DFT results

r²SCAN+rVV10 run on SnGeSeTe (Pm), +3.6% shear strain between [100] and [010] finished: mean distance to the nearest neighbour = 2.669 Å, shortest distance from Ge to its first shell of neighbours = 2.528 Å, longest distance from Ge to its first shell of neighbours = 2.773 Å